{"formula": "Cu2 Pt3", "sg": "P4/m", "case": "Va_Cu⁰, supercell of 30 atoms", "xc": "HSE06", "mean density of states in a window of roughly ±0.4 eV centred on EF [states/eV per atom]": 0.587}
{"formula": "Cl1 Tl1(110) slab", "sg": "Fm-3m", "case": "11.2 Å slab", "xc": "r²SCAN", "γ_surf [J/m^2]": 0.2}